MnCoPtNi (Pmmm)
functional: HSE
V/N: 13.7 A^3/atom

GaAlPAs (R3m)
functional: HSE
computed E$_{gap}$: 2.12 eV